First-principles data

PBEsol predicts that a neutral v_Ir center (4-fold site) in Ir3 Pt1 Si4 Y2 (P-4m2, #115) (30-atom cell, from the pure elements) has an E_form of 2.14 eV.
PBEsol gives a neutral Cu_Sn center (site 2 of 3) in Au2 Cu1 Ni3 Sn6 (P-3m1, #164) (36-atom cell, from the pure elements) (remark: doubtful) an E_form of 1.43 eV.
PBEsol predicts that a neutral Mo_Al center (next to 7 Al, 3 Cu and 2 Mo) in Al8 Cu1 Mo1 Ta1 (Cm, #8) (33-atom cell, from the pure elements) has an E_form of 0.97 eV.
r2SCAN predicts that a neutral v_Si center (site 3 of 7) in Ge1 Si7 Ta1 Ti7 (Pm, #6) (32-atom cell, from the pure elements) (remark: doubtful: it includes the strain energy of another functional's geometry) has an E_form of 1.40 eV.
LDA gives a neutral Mo_Ga center in C1 Ga1 Mn1 Mo1 (P63mc, #186) (32-atom cell, from the pure elements) (remark: doubtful: it includes the strain energy of another functional's geometry) an E_form of 2.19 eV.
HSE06 gives a neutral Zr vacancy in HfZr3P4 (Pm-3m) (32-atom cell, from the pure elements) (remark: doubtful: it includes the strain energy of another functional's geometry) an E_form of 2.99 eV.
AM05 gives a neutral v_Sn center in Ni2 Sn1 Y5 (Fmmm, #69) (32-atom cell, from the pure elements) (remark: doubtful: it includes the strain energy of another functional's geometry) an E_form of 2.87 eV.
LDA predicts that a neutral Zn vacancy in UNi4Zn (F-43m) (24-atom cell, from the pure elements) has an E_form of 1.51 eV.
r²SCAN+SOC gives a neutral v_Sn center in La3 Pt2 Rh1 Sn3 (P31m, #157) (27-atom cell, from the pure elements) (remark: doubtful: it includes the strain energy of another functional's geometry) an E_form of 2.35 eV.
PBEsol predicts that a neutral Ru-on-Ta antisite in LaTa2Ru3 (P4/mmm) (24-atom cell, from the pure elements) has an E_form of 2.12 eV.
r2SCAN predicts that a neutral Pt_Sc center (site 2 of 3) in Ni4 Pt1 Sc5 (P4/mmm, #123) (40-atom cell, from the pure elements) (remark: doubtful) has an E_form of -0.09 eV.
r2SCAN predicts that a neutral v_Np center in cubic NpPd3 (32-atom cell, Pd-rich) (remark: doubtful: it includes the strain energy of another functional's geometry) has an E_form of -0.05 eV.
HSE06 predicts that a neutral C_i center in Ag1 Ba4 Ge1 (C2/c, #15) (24-atom cell, from the pure elements) (remark: doubtful: it includes the strain energy of another functional's geometry) has an E_form of 1.57 eV.
rev-vdW-DF2 gives a neutral v_Cd center (site 3 of 4) in Cd4 Hg3 Se3 Te4 (Cm, #8) (42-atom cell, from the pure elements) (remark: doubtful: it includes the strain energy of another functional's geometry) an E_form of 2.56 eV.
PBEsol predicts that a neutral v_Si center in Pd2 Pu1 Si2 (Fmmm, #69) (30-atom cell, from the pure elements) has an E_form of 2.52 eV.
PBEsol predicts that a neutral v_Zn center (next to 4 Te) in Hg1 S1 Te3 Zn3 (P3m1, #156) (32-atom cell, from the pure elements) (remark: doubtful) has an E_form of 1.37 eV.
mBEEF predicts that a neutral H_i center in ordered In0.875Ga0.125Sb (Pmm2, #25) (32-atom cell, from the pure elements) (remark: doubtful: it includes the strain energy of another functional's geometry) has an E_form of 1.12 eV.
r2SCAN gives a neutral In_Sc center (12-fold site) in Al2 In1 Sc5 (I4/mcm, #140) (32-atom cell, from the pure elements) an E_form of 0.43 eV.
PBEsol gives a neutral Mg_Y center in Mg1 O1 Sc2 Y1 (P4/mmm, #123) (30-atom cell, from the pure elements) an E_form of 0.93 eV.
LDA gives a neutral v_Se center in Se2 Sn1 Te2 Ti1 (P2/m, #10) (24-atom cell, from the pure elements) (remark: doubtful: it includes the strain energy of another functional's geometry) an E_form of 0.77 eV.
r2SCAN gives a neutral Mg_Au center (site 4 of 5) in Au12 Mg1 Pd3 (P4/mmm, #123) (32-atom cell, from the pure elements) an E_form of -1.23 eV.
HSE06 predicts that a neutral Se_i center in Cd1 Se1 Te7 Zn7 (P1, #1) (32-atom cell, from the pure elements) (remark: doubtful: it includes the strain energy of another functional's geometry) has an E_form of 1.79 eV.
r²SCAN+SOC gives a neutral v_Ir center (site 2 of 2) in Ir2 Mg3 Si2 Zn1 (P3m1, #156) (32-atom cell, from the pure elements) (remark: doubtful) an E_form of 3.86 eV.
PBEsol predicts that a neutral O interstitial in In8Te3Se4S (Pm) (32-atom cell, from the pure elements) (remark: doubtful: it includes the strain energy of another functional's geometry) has an E_form of -1.57 eV.